Computed values

Formula; Space group; System; Method; Result; measured
ScTeCl; -; 2D sheet, +2% biaxial strain in its plane; HSEsol; calculated smallest direct gap 2.449 eV; -
GaSc3O6; R-3; -; MACE-MPA-0 (machine-learned potential); energy per atom referenced to the R3 atomic arrangement -1.301 meV per atom; -
Sc2InAlN4; P4/mmm; -; GGA-PBEsol; formation enthalpy -1.23 eV per atom; -
WAl5; P6322; -; r²SCAN; formation enthalpy -0.19 eV per atom; -
AuNi4Co2Fe; Pmm2; -2% biaxial strain in the (100) plane; MACE-MPA-0 (machine-learned potential); atomic volume 11.8 Å³/atom; -
HgPdBa2O4; P4/mmm; -; GGA-PBEsol; formation enthalpy -1.59 eV per atom; -
InSb; -; on the lattice of GaSb; GGA-PBE; calculated bandgap 0.60 eV; unstrained InSb (zincblende, F-43m): band gap = 0.18 eV (298 K)
InScYN3; Imm2; -; GGA-PBE; calculated bandgap 1.17 eV; -
Zn2Ta; Fd-3m; on the lattice of MgZn2; r²SCAN; electronic DOS in a window of about ±0.2 eV centered on the Fermi energy 0.427 states/eV per atom; -
ordered RbBr0.8I0.2; P4/mmm; at 1.5 GPa; GGA-PBE; "lattice parameter along the a axis 9.605 angstrom; c lattice constant 4.245 angstrom; volumetric mass density 3.705 g/cc; average nearest-neighbor distance 3.437 angstrom; mean distance d_avg of the 11 nearest atoms from the Br site 3.739 angstrom"; -
TiSi2O6; C2; -; GGA-PBEsol; "d_min(Ti–first shell) 1.805 angstrom; maximum distance from Ti to its first-shell neighbors 1.809 angstrom"; -
ordered CuIn0.5Ga0.5O2; P-3m1; -; r²SCAN; calculated bandgap 0.79 eV; -